First-principles data

Task: estimate the PBEsol result for SrCa2Ga (P4mm) (remark: without LO-TO splitting).
Answer: maximum zone-center phonon frequency (no LO-TO splitting) 160 cm⁻¹

Q: What does HSE06 give for SrPb4 (I4/mmm) (remark: without LO-TO splitting)?
A: The maximum zone-center phonon frequency (no LO-TO splitting) is 104 cm⁻¹.

Q: What does SevenNet-l3i5 (machine-learned potential) give for monoclinic LaBrClI (Pm, monoclinic) (strained +1.12% in shear between [100] and [010]) (remark: without LO-TO splitting)?
A: The maximum zone-center phonon frequency (no LO-TO splitting) is 195 cm⁻¹.

Task: estimate the PBEsol result for Nb2RuMo (C2/m) (remark: without LO-TO splitting).
Answer: maximum zone-center phonon frequency (no LO-TO splitting) 279 cm⁻¹